tetragonal ordered Cs<sub>0.5</sub>Rb<sub>0.5</sub>Au (P4/mmm)
functional: DFT-r2SCAN
mixing energy relative to CsAu and RbAu in the Pm-3m structure: 7.809 meV per atom